With r2SCAN+rVV10, we obtain for one N2 molecule in densified amorphous SiO2 network (most favorable site in one cell, center to nearest glass atom 2.56 Å before insertion, shortest contact after insertion 2.74 Å for N–O, no thermal motion) (remark: the glass is a bond-switching model) a q_Bader(molecule) of -0.02 e, a molecular bond length of 1.112 Å, a greatest distance moved by any atom of the glass of 0.23 Å and a glass strain energy of 0.08 eV.